Simulation summary

| Crystal | Symmetry | System | Theory | Calculated VBM–CBM gap [eV] | experiment |
|---|---|---|---|---|---|
| Ag2HgSiS4 | Pmn21 | -4.5% biaxial strain in the (001) plane, other dimensions held | r²SCAN | 1.09 | - |
| Mg5PdIn2 | I4/mmm | -0.5% biaxial strain in the (001) plane | HSE06 | 0.00 | - |
| monoclinic RbKAgAs | P21/m | - | PBEsol | 1.16 | - |
| FeSi-type chromium monosilicide | - | - | HSE06 | 0.00 | band gap = 0 eV (metallic, no gap) |